Calculated properties

At the LDA level, ordered Hf0.5Zr0.25Ti0.25S0.5Se1.5 [Cm] shows an average DOS within approximately ±0.4 eV of the Fermi level of 0.195 states/eV per atom. According to PBE+D3, an ultrathin sheet of ordered Sb2Te1.75S1.25 (remark: doubtful: it includes the strain energy of another functional's geometry) has a mixing energy relative to isostructural Sb2Te3 and Sb2S3 sheets of 38.49 meV per atom. At the PBE level, an ultrathin sheet of O3PdSe shows an a of 4.066 Å, a length of lattice vector b of 6.620 Å and a thickness between the outermost atoms of 3.922 Å. At the LDA level, CaCdCl6Rb2 [P4/mmm] shows a V/N of 27 Å3/atom. At the PBEsol level, a neutral Cd vacancy (next to 3 Se and 1 Te) in Cd2SeTe [P3m1] (36-atom cell) shows an average displacement of first-nearest-neighbor atoms away from the defect site of -0.165 Å and a maximum host-atom displacement of 0.371 Å. According to PBEsol, Ta_Zr in MoTe4Zr [P21/m] (25% Ta) has an average DOS within approximately ±0.4 eV of the Fermi level of 0.451 states/eV per atom. At the PBE level, ordered Sn0.5Ge0.25Si0.25O2 [C2/m] shows an a of 9.169 Å, a length of lattice vector b of 6.068 Å and a c of 4.605 Å. According to r2SCAN, neutral V_As in ordered In0.5Ga0.5P0.5As0.5 [Pmm2] (32-atom cell) has a net μ_spin per cell of 1 μ_B and a maximum site-projected spin moment of 0.069 μ_B. At the PBE level, neutral V_Pb in GeO4Pb [Pmn21] (24-atom cell, from the pure elements) (remark: doubtful: it includes the strain energy of another functional's geometry) shows an E_f of 6.1 eV. According to PBEsol, the CV2 (10-10) surface [P-3m1] (5.0 Å film) has a ⟨dNN⟩ of 1.959 Å, a separation of the film's two opposite outermost atomic planes of 3.587 Å and a separation of the closest pair of atoms of 1.933 Å. At the PBEsol level, NiGe [Pmmn] (remark: doubtful: it includes the strain energy of another functional's geometry) shows a formation energy from the elements of -0.3 eV/atom. According to r2SCAN+D3(BJ), HfZr2S4Se2 [Cm] (remark: doubtful) has an electron effective mass m* of 0.60 m_e. According to PBEsol, IrMo2RuSi8 [Cmmm] has a V/N of 15 Å3/atom. According to MACE-MPA-0 (machine-learned potential), O_C (next to 3 Nb and 2 Ta) in ordered Ta0.5Nb0.5C [P-6m2] (1 in 16) has an energy of substitution of -2.0 eV. In the lab, Ir (fcc, Fm-3m) shows a work function of 5.3 eV (polycrystal). At the PBE level, the hcp Ir (0001) surface [P63/mmc] (15.6 Å film) shows a vacuum work function of 5.6 eV. At the PBEsol level, Ba2MgInSiGe [Cm] shows a formation energy from the elements of -0.4 eV/atom. According to PBE0, CuLi2MoO8W [P1] (remark: doubtful: it includes the strain energy of another functional's geometry) has a mixing energy relative to Li2CuW2O8 and Li2CuMo2O8 in the P-1 structure of 1.659 meV per atom. At the rev-vdW-DF2 level, the (100) surface of NaGa4 [I4/mmm] (8.4 Å film) (remark: doubtful) shows an average DOS within approximately ±0.2 eV of the Fermi level of 0.425 states/eV per atom. Experiment gives Zr (α (hcp), P63/mmc) a mean surface energy of 1.9 J/m². According to EAM (force field), the alpha-Zr (0001) surface [P63/mmc] (10.2 Å film) has a surface energy γ of 1.3 J/m². At the LDA level, HfTiZrSe4Te2 [Cm] shows an average DOS within approximately ±0.4 eV of the Fermi level of 0.302 states/eV per atom. According to PBE, a neutral O interstitial in ferroelectric LiNbO3 [R3c] (40-atom cell, from the pure elements) has an E_f of 1.7 eV. According to PBEsol, Si substituting for Al (next to 2 Al, 3 As and 3 P) in In2Al4PAs5 [P3m1] (1 in 12) has an a of 3.777 Å, a c of 18.72 Å, an average distance from the dopant site to its 8 nearest neighbors of 2.651 Å and a relative variation of the volume per atom of -0.095 %. At the r2SCAN level, Ge_Si (site 1 of 8) in NbSi8Ti2V [Pmm2] (6.25% Ge) shows an a of 3.506 Å, a length of lattice vector b of 3.571 Å, a c of 13.56 Å, an average distance from the dopant site to its 8 nearest neighbors of 2.613 Å and a relative variation of the volume per atom of 0.815 %. According to PBE, the CoNiW2 (110) surface [Pmmm] (6.5 Å film) has a vacuum work function of 5.1 eV.